- beta-Si3N4 (P63/m), Pt on Si's site, charge -2, atom: N with 2 Si at 1.67 to 1.69 Å and 1 Pt at 2.01 Å, 2.0 Å from the defect: HSE06 ΔSCF on r²SCAN geometries (remark: such values missed their lab check; the ground state's spin is unsure) N 1s core-level shift relative to the same site in the perfect crystal -1.74 eV, N 1s core-level shift with respect to the site-averaged pristine bulk value -2.04 eV
- clean C54-TiSi2(001) slab, N atom (bonded to 2 C and Si) of intact adsorbed SiH3(NiPr2), coverage 0.64 per nm²: RPBE ΔSCF on r²SCAN+rVV10 geometries (remark: not checked against measurements; the thin slab distorts; the surface is metastable, as it has a lower form; a bond of the surface opens) ΔBE(N 1s) vs. N bonded to 2 C and Si in SiH3(NiPr2)(g) (adsorbate-free surface work function added) -1.92 eV
- clean monoclinic HfO2(-111) surface, N atom (bonded to H, N and C) of intact adsorbed benzotriazole, coverage 0.76 per nm²: r²SCAN ΔSCF on r²SCAN+rVV10 geometries (remark: not checked against measurements; at best metastable, as a reacted form is lower) core-level N 1s binding-energy shift (relative to N bonded to H, C and N in gaseous benzotriazole) 0.79 eV, initial-state part of the N 1s shift (relative to N bonded to H, C and N in gaseous benzotriazole) 2.05 eV, final-state (screening) part of the N 1s shift (relative to N bonded to H, C and N in gaseous benzotriazole) -1.26 eV
- clean Rh(111), N atom (bonded to 2 C and Al, and to Rh of the surface; one of 3 alike) of intact adsorbed Al(NMe2)3, coverage 1.01 per nm²: r²SCAN ΔSCF on r²SCAN+rVV10 geometries (remark: not checked against measurements) core-level N 1s binding-energy shift (relative to N bonded to 2 C and Al in gaseous Al(NMe2)3, after adding the adsorbate-free surface's work function) 0.31 eV, initial-state part of the N 1s shift (relative to N bonded to 2 C and Al in gaseous Al(NMe2)3, after adding the adsorbate-free surface's work function) 3.01 eV, final-state (screening) part of the N 1s shift (relative to N bonded to 2 C and Al in gaseous Al(NMe2)3, after adding the adsorbate-free surface's work function) -2.70 eV
- clean (110)-oriented NiAl surface, N atom (in a molecule with no bond to the surface; bonded to 2 C and Ta; N-C 1.44 to 1.45 Å, N-Ta 2.04 Å; one of 4 alike) of intact adsorbed Ta(NMe2)5, coverage 1.08 per nm²: r²SCAN ΔSCF on r²SCAN+rVV10 geometries (remark: not checked against measurements; the hole is probably overscreened in this small cell) core-level N 1s binding-energy shift (relative to N bonded to 2 C and Ta in gaseous Ta(NMe2)5, a mean over 4 such atoms, after adding the adsorbate-free surface's work function) -0.40 eV, final-state (screening) part of the N 1s shift (relative to N bonded to 2 C and Ta in gaseous Ta(NMe2)5, a mean over 4 such atoms, after adding the adsorbate-free surface's work function) -1.13 eV
- clean Ir(111), N atom (in C2H6N; bonded to 2 C, and to Ir of the surface) of the adsorbed product of the step Ti(NMe2)3* → Ti(NMe2)2* + NMe2* (earlier: Ti(NMe2)4 dissociates at its bond to NMe2), coverage 0.98 per nm²: r²SCAN ΔSCF on r²SCAN+rVV10 geometries (remark: not checked against measurements; the product may have lower forms) N 1s BE shift vs. N bonded to 2 C and Ti in Ti(NMe2)4(g) (adsorbate-free surface WF added) 0.08 eV, initial-state part of the N 1s shift (relative to N bonded to 2 C and Ti in gaseous Ti(NMe2)4, after adding the adsorbate-free surface's work function) 3.06 eV, final-state (screening) part of the N 1s shift (relative to N bonded to 2 C and Ti in gaseous Ti(NMe2)4, after adding the adsorbate-free surface's work function) -2.98 eV
- (101) surface of α-cristobalite SiO2 with a single-silanol density of 4.9 nm⁻², N atom (in C7H14HfN3; bonded to 2 H, N and Hf) of the adsorbed product of the step O-Hf(C5H5)(NMe2)2* + N2H4 → O-Hf(C5H5)(NMe2)(NHNH2)* + HNMe2 (earlier: HfCp(NMe2)3 binds at O-H and loses NMe2 as HNMe2), coverage 0.61 per nm²: PBEsol ΔSCF on r²SCAN+rVV10 geometries (remark: not checked against measurements; the product may have lower forms) N 1s CLS vs. the N site with 2 H and one N as bonded neighbors in gas-phase N2H4 0.76 eV
- cubic Y2O3 (Ia-3), N on O's site next to Si on Y's site, charge -2, on the Y site with 6 O at 2.25 to 2.33 Å, atom: N with 1 Si at 1.72 Å and 3 Y at 2.33 to 2.40 Å, part of the defect: PBEsol ΔSCF on r²SCAN geometries (remark: such values missed their lab check) N 1s binding energy minus that of nitrogen substituting for oxygen in charge state -1 0.49 eV
- bare monoclinic ZrO2(-111), N atom (bonded to 2 C and Sn; one of 2 alike) of intact adsorbed Sn(NMe2)4, coverage 0.75 per nm²: PBEsol ΔSCF on r²SCAN+rVV10 geometries (remark: not checked against measurements) N 1s core-level shift relative to N bonded to 2 C and Sn in gas-phase Sn(NMe2)4 -1.04 eV
- clean W(110), N atom (bonded to 2 H and C, and to W of the surface) of intact adsorbed BuNH2, coverage 0.88 per nm²: r²SCAN ΔSCF on r²SCAN+rVV10 geometries (remark: not checked against measurements) core-level N 1s binding-energy shift (relative to N bonded to 2 H and C in gaseous BuNH2, after adding the adsorbate-free surface's work function) 0.17 eV, initial-state part of the N 1s shift (relative to N bonded to 2 H and C in gaseous BuNH2, after adding the adsorbate-free surface's work function) 3.16 eV, final-state (screening) part of the N 1s shift (relative to N bonded to 2 H and C in gaseous BuNH2, after adding the adsorbate-free surface's work function) -2.99 eV
- Si3N4/Si(001), N atom (bonded to 1 H at 1.03 Å and 3 Si at 1.79 to 2.00 Å; bonded to the added H; 0.2 Å into the amorphous Si3N4 from the interface) at interstitial H (charge +1; 0.4 Å into the Si from the interface) in a stack: r²SCAN ΔSCF on HSE06 geometries (remark: atoms' shifts narrowly missed their lab check; one small model of the interface) N 1s chemical shift relative to the same atom in the absence of the defect 2.28 eV
- Si4O5N2 on Si(001), N atom (bonded to 3 Si at 1.75 to 1.88 Å; 2.9 Å from the defect's centre; 2.0 Å into the amorphous Si4O5N2 from the interface) at an N vacancy (charge 0; spin moment 1 μB; 1.6 Å into the amorphous Si4O5N2 from the interface) in a stack: r²SCAN ΔSCF on HSE06 geometries (remark: atoms' shifts narrowly missed their lab check; one small model of the interface; the mean of any spin-split line; the carrier is trapped on other atoms nearby) ΔBE(N 1s) vs. the interior mean of defect-free amorphous Si4O5N2 0.05 eV
- 4H-SiC (P63mc), interstitial N next to interstitial N, 4H polytype, charge -2, on the C site with 4 Si at 1.88 to 1.90 Å, atom: N with 1 C at 1.44 Å and 2 Si at 1.67 to 1.75 Å, part of the defect: PBEsol ΔSCF on r²SCAN geometries (remark: such values missed their lab check) N 1s binding energy minus that of nitrogen substituting for carbon in charge state +1 -3.22 eV
- h-BN (P63/mmc), B on N's site next to B on N's site, at the measured lattice, charge 0, atom: N with 3 B at 1.39 to 1.42 Å, 2.5 Å from the defect: PBEsol ΔSCF on r²SCAN geometries (remark: such values missed their lab check) N 1s core-electron binding energy shift (ΔCEBE) relative to the pristine lattice -0.74 eV
- zinc-blende InP, phosphorus vacancy defect complexed with substitutional nitrogen on the phosphorus site, charge +1, atom: N with 4 In at 2.18 to 2.28 Å, part of the defect: HSE06 ΔSCF on r²SCAN geometries (remark: such values missed their lab check; one k-point can split like atoms by about 0.3 eV) N 1s binding energy minus that of nitrogen substituting for phosphorus in charge state 0 0.38 eV
- zircon-type ZrSiO4, substitutional nitrogen on the oxygen site complexed with substitutional nitrogen on the oxygen site, charge 0, atom: N with 1 N at 1.52 Å, 1 Si at 1.70 Å and 1 Zr at 2.07 Å, part of the defect: PBEsol ΔSCF on r²SCAN geometries (remark: such values missed their lab check) N 1s binding energy minus that of nitrogen substituting for oxygen in charge state -1 2.36 eV
- Si2N2O (Cmc21), P on Si's site next to P on Si's site, charge 0, atom: N with 1 P at 1.53 Å and 1 Si at 1.66 Å, 1.5 Å from the defect: r²SCAN ΔSCF (remark: such values missed their lab check) N 1s core-electron binding energy shift (ΔCEBE) relative to the pristine lattice -1.33 eV, N 1s BE shift due to initial-state effects, relative to the perfect lattice -1.32 eV, final-state contribution to the N 1s core-level shift relative to the perfect crystal -0.01 eV
- Si3N4 on the polar faces of Al0.25Ga0.75N, N atom (bonded to 2 Al at 1.90 to 1.96 Å and 2 Ga at 1.92 to 1.95 Å; 2.3 Å from the defect's centre; 5.9 Å into the Al0.25Ga0.75N from the interface at the N face (000-1) of Al0.25Ga0.75N) at interstitial H (charge -1; 4.6 Å into the Al0.25Ga0.75N from the interface at the N face (000-1) of Al0.25Ga0.75N) in a stack: r²SCAN ΔSCF on HSE06 geometries (remark: atoms' shifts narrowly missed their lab check; one small model of the interface) N 1s BE shift (reference: mean line position inside defect-free Al0.25Ga0.75N) -0.69 eV
- α-Al2O3(0001) chlorinated to 5.1 terminal Cl and 5.1 bridging OH per nm², N atom (in C4H13N2Si; bonded to 2 C and Si, and to Al of the surface) of the adsorbed product of the step O-H* + SiH(NMe2)3 → O-SiH(NMe2)2* + HNMe2, coverage 0.73 per nm²: HSE06 ΔSCF on r²SCAN+rVV10 geometries (remark: not checked against measurements; the product may have lower forms) N 1s core-level shift (CLS) referenced to N with 2 C and one Si as bonded neighbors in the free tris(dimethylamino)silane (3DMAS) molecule 3.02 eV